First-principles data

We ran r2SCAN on a Ga atom (bonded to 4 O; 3.78 Å from the defect) at an O vacancy holding one H (charge +1; as H on metal; the missing O was bonded to 1 Ga and 3 Zn; nearest metals Ga at 1.8 Å, Zn at 2.3 Å, Zn at 2.4 Å, Zn at 2.5 Å and Zn at 3.6 Å) in Ga-Zn-O in the amorphous phase (Ga:Zn at. ratio 1:2) (remark: such values missed their lab check; a learned potential made the glass) and found that its ⁷¹Ga NMR quadrupolar coupling parameter C_Q is -16.9 MHz and its EFG tensor asymmetry is 0.68. We ran r²SCAN with semicore states on a Ga atom (bonded to 5 O at 1.82 to 2.17 Å) in In-Ga-O in the amorphous phase (In:Ga at. ratio 1:1) (melt-quench model no. 5, without defects) (remark: such values missed their lab check; a learned potential made the glass) and found that its ⁷¹Ga NMR quadrupolar coupling parameter C_Q is -33.7 MHz. When a Ga atom (bonded to 6 O; to 5 O without the defect; 3.78 Å from the defect) at an O vacancy (charge +2; the missing O was bonded to 3 Ga; nearest metals Ga at 1.9 Å, Ga at 2.4 Å, Ga at 2.7 Å, Ga at 3.0 Å and Ga at 3.2 Å) in amorphous Ga2O3 (a-Ga2O3) is calculated with LAK on r²SCAN geometries (remark: such values missed their lab check; a learned potential made the glass), the ⁷¹Ga NMR quadrupolar coupling parameter C_Q is 15.1 MHz. We ran HSE06 on r²SCAN geometries on a Ga atom (bonded to 4 O; 3.22 Å from the defect) at an O vacancy (charge 0; the missing O was bonded to 1 In and 2 Ga; nearest metals Ga at 1.5 Å, In at 1.8 Å, Ga at 2.3 Å, Ga at 3.2 Å and Ga at 3.4 Å) in In-Ga-O in the amorphous phase (In:Ga at. ratio 1:5) (remark: such values missed their lab check; a learned potential made the glass) and found that its ⁷¹Ga NMR quadrupolar coupling parameter C_Q is -7.1 MHz. We ran HSE06 on r²SCAN geometries on a Ga atom (bonded to 4 O; 3.21 Å from the defect) at an O vacancy (charge +2; the missing O was bonded to 1 In and 2 Ga; nearest metals Ga at 2.0 Å, In at 2.6 Å, Zn at 2.8 Å, Ga at 2.8 Å and Ga at 3.2 Å) in low-density amorphous InGaZnO4 (5.24 g/cm³) (remark: such values missed their lab check; a learned potential made the glass; includes a lasting rearrangement of the glass) and found that its ⁷¹Ga NMR quadrupolar coupling parameter C_Q is 8.5 MHz. We ran LAK on r²SCAN geometries on a Ga atom (neighbours O at 1.82, 1.90 and 1.93 Å; H at 1.54 Å; nearest metal Zn at 3.05 Å; 1.54 Å from the defect) at an O vacancy with one H 2.8 Å away (charge -1; as H on metal; the missing O was bonded to 3 Ga; the metals nearest to the vacant site are Ga at 1.5 Å, Ga at 1.6 Å, Ga at 2.3 Å, Ga at 2.9 Å and Ga at 3.1 Å) in amorphous Ga-Zn oxide (Ga:Zn = 5:1) (remark: such values missed their lab check; a learned potential made the glass; metals trap two of the electrons) and found that its ⁷¹Ga NMR quadrupolar coupling parameter C_Q is -23.9 MHz and its EFG tensor asymmetry is 0.69. When a Ga atom (bonded to 4 O; 3.27 Å from the defect) at interstitial H (charge -1; as a hydroxyl; nearest metals Zn at 2.5 Å, Zn at 2.6 Å, Zn at 3.0 Å, Ga at 3.0 Å and Zn at 3.2 Å) in Ga-Zn-O in the amorphous phase (Ga:Zn at. ratio 1:1) is calculated with LAK on r²SCAN geometries (remark: such values missed their lab check; a learned potential made the glass; metals trap two of the electrons), the ⁷¹Ga NMR quadrupolar coupling parameter C_Q is 26.6 MHz. When a Ga atom (bonded to 5 O; 3.66 Å from the defect) at an O vacancy (charge +2; the missing O was bonded to 2 In, 1 Ga and 1 Zn; nearest metals In at 2.3 Å, In at 2.5 Å, Ga at 2.5 Å, Zn at 2.5 Å and In at 3.3 Å) in non-crystalline In–Ga–Zn oxide with [In]:[Ga]:[Zn] = 1:2:1 is calculated with LAK on r²SCAN geometries (remark: such values missed their lab check; a learned potential made the glass), the ⁷¹Ga NMR quadrupolar coupling parameter C_Q is 13.1 MHz. When a Ga atom (bonded to 5 O; 3.64 Å from the defect) at an O vacancy holding two H (charge 0; as two H on metals; the missing O was bonded to 1 In and 2 Zn; nearest metals Zn at 2.0 Å, In at 2.0 Å, Zn at 2.3 Å, In at 3.2 Å and Ga at 3.5 Å) in non-crystalline In–Ga–Zn oxide with [In]:[Ga]:[Zn] = 3:1:2 is calculated with HSE06 on r²SCAN geometries (remark: such values missed their lab check; a learned potential made the glass), the ⁷¹Ga NMR quadrupolar coupling parameter C_Q is 5.6 MHz. We ran r2SCAN on a Ga atom (bonded to 4 O; 2.52 Å from the defect) at an O vacancy holding two H (charge +2; as one H on metal and a hydroxyl; the missing O was bonded to 2 Ga; nearest metals Ga at 1.8 Å, Ga at 2.0 Å, Ga at 2.7 Å, In at 3.3 Å and In at 3.5 Å) in In-Ga-O in the amorphous phase (In:Ga at. ratio 1:2) (remark: such values missed their lab check; a learned potential made the glass) and found that its ⁷¹Ga NMR quadrupolar coupling parameter C_Q is -19.7 MHz and its EFG tensor asymmetry is 0.61. We ran HSE06 on r²SCAN geometries on a Ga atom (bonded to 6 O; 3.98 Å from the defect) at an O vacancy (charge +2; the missing O was bonded to 3 Ga; nearest metals Ga at 2.4 Å, Ga at 2.8 Å, Ga at 2.9 Å, Ga at 3.2 Å and Ga at 3.3 Å) in non-crystalline In–Ga–Zn oxide with [In]:[Ga]:[Zn] = 1:4:1 (remark: such values missed their lab check; a learned potential made the glass; includes a lasting rearrangement of the glass) and found that its ⁷¹Ga NMR quadrupolar coupling parameter C_Q is -22.2 MHz. We ran r²SCAN with semicore states on a Ga atom (bonded to 4 O at 1.82 to 1.90 Å) in amorphous Ga-Zn oxide (Ga:Zn = 1:5) (defect-free, quenched sample 5) (remark: such values missed their lab check; a learned potential made the glass) and found that its ⁷¹Ga NMR quadrupolar coupling parameter C_Q is 13.5 MHz. When a Ga atom (bonded to 5 O; 3.80 Å from the defect) at an O vacancy with one H 2.9 Å away (charge -1; as H on metal; the missing O was bonded to 1 In, 1 Ga and 2 Zn; the metals nearest to the vacant site are Ga at 1.7 Å, In at 1.9 Å, Zn at 2.2 Å, Zn at 2.3 Å and In at 3.6 Å) in non-crystalline In–Ga–Zn oxide with [In]:[Ga]:[Zn] = 3:2:1 is calculated with HSE06 on r²SCAN geometries (remark: such values missed their lab check; a learned potential made the glass; it may ionize in a larger cell; metals trap two of the electrons, and in HSE06 such forms are almost never as stable as charge +1), the ⁷¹Ga NMR quadrupolar coupling parameter C_Q is 10.9 MHz. When a Ga atom (neighbours O at 1.84, 1.97, 1.99 and 2.19 Å; H at 1.56 Å; nearest metal Ga at 3.07 Å; 1.56 Å from the defect) at an O vacancy with one H 2.9 Å away (charge -1; as H on metal; the missing O was bonded to 2 Ga and 1 Zn; the metals nearest to the vacant site are In at 2.1 Å, In at 2.1 Å, Zn at 2.2 Å, Zn at 3.3 Å and Ga at 3.4 Å) in non-crystalline In–Ga–Zn oxide with [In]:[Ga]:[Zn] = 2:1:2 is calculated with HSE06 on r²SCAN geometries (remark: such values missed their lab check; a learned potential made the glass; it may ionize in a larger cell; metals trap two of the electrons, and in HSE06 such forms are almost never as stable as charge +1; includes a lasting rearrangement of the glass; the sign means little, as η is near 1), the ⁷¹Ga NMR quadrupolar coupling parameter C_Q is 19.1 MHz and the EFG tensor asymmetry is 0.92. When a Ga atom (bonded to 4 O; 3.08 Å from the defect) at interstitial H (charge +1; as a hydroxyl; nearest metals Ga at 2.6 Å, In at 2.7 Å, In at 2.8 Å, In at 2.8 Å and Ga at 3.1 Å) in In-Ga-O in the amorphous phase (In:Ga at. ratio 2:1) is calculated with LAK on r²SCAN geometries (remark: such values missed their lab check; a learned potential made the glass), the ⁷¹Ga NMR quadrupolar coupling parameter C_Q is 7.9 MHz. We ran r2SCAN on a Ga atom (bonded to 5 O; 3.60 Å from the defect) at an O vacancy (charge 0; the missing O was bonded to 3 Ga; nearest metals Ga at 1.5 Å, Ga at 1.9 Å, Ga at 2.2 Å, Ga at 3.1 Å and Zn at 3.4 Å) in amorphous Ga-Zn oxide (Ga:Zn = 2:1) (remark: such values missed their lab check; a learned potential made the glass; includes a lasting rearrangement of the glass; the sign means little, as η is near 1) and found that its ⁷¹Ga NMR quadrupolar coupling parameter C_Q is 12.9 MHz and its EFG tensor asymmetry is 0.93. We ran LAK on r²SCAN geometries on a Ga atom (neighbours O at 1.80, 1.80 and 1.81 Å; H at 1.67 Å; nearest metal Ga at 3.05 Å; 1.67 Å from the defect) at an O vacancy holding two H (charge 0; as two H on metals; the missing O was bonded to 2 Ga and 1 Zn; nearest metals Ga at 1.8 Å, Ga at 1.9 Å, Zn at 2.5 Å, Ga at 2.6 Å and Zn at 3.2 Å) in non-crystalline In–Ga–Zn oxide with [In]:[Ga]:[Zn] = 1:3:6 (remark: such values missed their lab check; a learned potential made the glass) and found that its ⁷¹Ga NMR quadrupolar coupling parameter C_Q is 15.7 MHz and its EFG tensor asymmetry is 0.47. We ran r²SCAN with semicore states on a Ga atom (bonded to 4 O at 1.83 to 1.97 Å) in non-crystalline In–Ga–Zn oxide with [In]:[Ga]:[Zn] = 3:1:1 (melt-quench model no. 5, without defects) (remark: such values missed their lab check; a learned potential made the glass) and found that its ⁷¹Ga NMR quadrupolar coupling parameter C_Q is 24.8 MHz. We ran r²SCAN with semicore states on a Ga atom (bonded to 4 O at 1.81 to 1.85 Å) in non-crystalline In–Ga–Zn oxide with [In]:[Ga]:[Zn] = 1:1:4 (melt-quench model no. 6, without defects) (remark: such values missed their lab check; a learned potential made the glass) and found that its ⁷¹Ga NMR quadrupolar coupling parameter C_Q is 16.1 MHz.